We ran r²SCAN+rVV10 on CsInBr3 [P21/c] and found that its volume is 40.5 Å³/atom.